Compound & Symmetry & Method & Result \\
\hline
Zr$_4$Pt$_2$NiPd & Pm & DFT (r2SCAN) & mean bond length at the Pd site for 9-fold coordination 2.836 Å; mean bond length at the Ni site for 9-fold coordination 2.775 Å \\
Pd$_3$NiGe$_8$ & C2 & DFT (r2SCAN) & mean bond length at the Pd site for 9-fold coordination 2.641 Å \\
Sr$_2$Pd$_6$Sn & C2/m & DFT (r2SCAN) & mean bond length at the Pd site for 9-fold coordination 2.877 Å \\